Task: estimate the r2SCAN meta-GGA result for He interstitial at the (111) CTB in platinum in Fm-3m (remark: not checked against measurements).
Answer: minimum segregation energy over the fault sites (E_seg < 0 when bound) -0.630 eV

Task: estimate the RPBE on r2SCAN geometries result for substitutional Fe solute on the Os site at the (0001) deformation fault (I2) in osmium in P6_3/mmc (remark: not checked against measurements; this method finds another magnetic state).
Answer: segregation energy at the site closest to the fault plane (negative = bound) -0.097 eV